crystal & theory & shortest nearest-neighbour distance across the interface [Å] & interfacial dipole shift [eV] \\
\hline
tetragonal TaO$_2$(110) on tetragonal SrAu$_2$O$_4$(112) & r2SCAN+rVV10 & 1.77 & -1.60 \\
cubic Ra(110) on cubic Bi$_4$Ge$_3$O$_{12}$(110) & r2SCAN+rVV10 & 2.62 & -1.33 \\
tetragonal Pt$_2$Si(112) on hexagonal ZnO(11$\bar{2}$0) & r2SCAN+rVV10 & 1.69 & 0.40 \\
Pm-3m LaPd3(111) on Fm-3m CaF2(111) & r2SCAN+rVV10 & 2.46 & 0.56 \\